Calculated properties

Q: What does PBEsol (partly with r²SCAN force constants) + T-matrix and Boltzmann transport give for Mg on the C site in 3C-carborundum (space group F4̄3m, No. 216) (neutral, Mg relaxed off the site, like an interstitial beside a vacancy, 1e20 defects/cm³) (remark: the same calculation in r2SCAN missed its lab check; may not be converged in the phonon mesh; from a small supercell, whose images affect the defect strongly)?
A: The phonon thermal conductivity degradation (T = 300 K) is 69 % and the increase in thermal resistivity at room temperature is 4.7 m K/kW.

Task: estimate the r²SCAN + T-matrix and Boltzmann transport result for Co on the Al site in AlN (aluminium nitride) (charge +1, 5 unpaired electrons, no free-carrier scattering, 1e20 defects/cm³, averaged over directions) (remark: this method missed its lab check on dopants that give free carriers; the defect's scattering is probably a little low; leaves out scattering by the defect's spin or reorientation).
Answer: phonon thermal conductivity degradation (T = 300 K) 45 % and increase in thermal resistivity at room temperature 2.4 m K/kW

Task: estimate the PBEsol (partly with r²SCAN force constants) + T-matrix and Boltzmann transport result for interstitial Ni in alpha-gallia (charge +2, 2 unpaired electrons, no free-carrier scattering, 1e20 defects/cm³, averaged over directions) (remark: the same calculation in r2SCAN missed its lab check on dopants that give free carriers; the defect's scattering is probably a little low; leaves out scattering by the defect's spin or reorientation).
Answer: phonon thermal conductivity degradation (T = 300 K) 19 % and increase in thermal resistivity at room temperature 15 m K/kW

Q: What does HSE06 (partly with r²SCAN force constants) + T-matrix and Boltzmann transport give for interstitial Cl in zinc-blende boron monophosphide (charge +1, no free-carrier scattering, 1e20 defects/cm³) (remark: the same calculation in r2SCAN missed its lab check on dopants that give free carriers; from a small supercell, whose images affect the defect strongly)?
A: The phonon thermal conductivity degradation (T = 300 K) is 61 % and the increase in thermal resistivity at room temperature is 2.9 m K/kW.